tetragonal SiS<sub>2</sub> (space group I-42d), vanadium replacing silicon by r2SCAN, against HSE06's band edges => position of the defect's donor level below E<sub>CBM</sub> 3.15 eV, acceptor ionization energy ΔE<sub>A</sub> from the valence band edge 2.23 eV, energy separation between the deepest defect level and the nearest band edge 1.97 eV
PtGe<sub>64</sub> (space group R-3m), lithium interstitial by a hydrogen-like model (on r2SCAN's band mass) (remark: a hydrogen-like estimate) => position of the defect's donor level below E<sub>CBM</sub> 0.00 eV, energy separation between the deepest defect level and the nearest band edge 0.00 eV